Simulation summary

When the dissociation of adsorbed HCOOH to adsorbed CHOH and O on Rh(211) with 1.7 preadsorbed acetylacetonate ligands per nm² (1.78 nm² cell, acac: acetylacetonate) is calculated with harmonic transition-state theory on RPBE//rev-vdW-DF2 (remark: any barrier to entering the layer is left out), the log10 γ (reaction probability per gas-phase collision with the surface, no blocking by the layer, 300 °C) is -12.5.

We ran RPBE//rev-vdW-DF2 on SiH2Cl adsorbed on Ni/Si-terminated NiSi(111) precovered with 0.6 iPr-dad per nm² (1.54 nm² cell, iPr-dad: 1,4-diisopropyl-1,4-diazabutadiene) (remark: the same calculation in rev-vdW-DF2 missed its lab check on clean surfaces; the clean surface's cell may differ in width) and found that its change in adsorbate binding energy from the clean surface (positive = weakened, negative = strengthened) is -0.03 eV.

When a (001) superlattice of anatase TiO2 and SnO2 (5 and 1 cation planes in turn, stress-free, space group I-4m2, the ideal anatase cell's axes a ≤ b) is calculated with LDA (remark: the same calculation in r2SCAN+rVV10 missed its lab check), the soft-mode frequency along the a axis is 237 cm^-1, the wavenumber of the soft transverse optical phonon polarised along b is 237 cm^-1, the soft-mode frequency along the c axis is 359 cm^-1, the relative contribution of the soft mode to the lattice dielectric constant along a is 0.60, the b-axis soft-mode contribution normalized to the b-axis ionic dielectric constant is 0.60 and the relative contribution of the soft mode to the lattice dielectric constant along c is 0.30.

We ran CCSD(T)//ωB97X-D3(BJ) on the gas-phase ion-pair formation e⁻ + LaCl2(OEt) → LaCl2⁺ + OEt⁻ + e⁻ (remark: not checked against measurements) and found that its thermodynamic threshold energy at 0 K is 9.37 eV.

We ran B3LYP-D4/C-PCM with no outer waters on [Ca(C6H4O2)(OH)(H2O)5]⁻ in aqueous solution (distorted dodecahedral, singlet, ligand bound by 2 phenolic O; ligand, in any protonation state: catecholate) and found that its O–H bond length for the most positively charged H is 0.969 Å, its E_ZPE is 571.2 kJ mol⁻¹ and its co-ordination number of the calcium centre is 8.

We ran r2SCAN on interstitial C at the asymmetric 35.4° grain boundary (1 -4 1)/(-11 -4 5) (Σ27) in fcc Ir (site ranked 76 of 148 from the most stable by a learned potential, 1.06 solute atoms per nm²) (remark: the solute changed the boundary's structure) and found that its closest C-Ir approach is 1.93 Å, its Bader charge qB of the C impurity is -0.47 e and its atomic volume of the C solute (Voronoi) is 11.1 Å^3.

We ran ωB97M-V//r2SCAN+rVV10 on the reaction Mg(CNCH3)2* + 2 Cl* → Mg vacancy + MgCl2(CNCH3)2(g) at a top Mg atom (originally bonded to 5 Cl) on MgCl2 surface with (10-14) orientation (in-plane supercell area: 1.56 nm2) (remark: not checked against measurements; a state may be metastable) and found that its energy cost of releasing the etch product from the surface into the gas phase is 2.95 eV.

We ran rev-vdW-DF2 on r2SCAN+rVV10 geometries on lone zirconium atom on a free-standing one-layer 1T-TiS2 membrane with two S vacancies, one in each face and as near each other as possible (remark: not checked against measurements; the empty opening is metastable; at its deepest site the atom has taken the place of one Ti, which it pushed off; a lower state that displaces an atom of the sheet isn't counted) and found that its ΔE‡ for passage through the sheet from the most stable site is 1.48 eV.